First-principles data

[r2SCAN, harmonic] Sc3TiN4 (Pm-3m, No. 221), element: Ti: RMS displacement of Ti along one axis at 298 K (r2SCAN) = 0.066 Å